Formula, Symmetry, Case, Method, Average outward movement of the atoms coordinating the defect site [Å], Maximum atomic displacement in the host lattice [Å]
orthorhombic Ti4ZnN2, #63, "neutral Ti-on-Zn antisite (Ti_Zn), calculated in a cell of 42 atoms", DFT (r2SCAN), -0.004, 0.048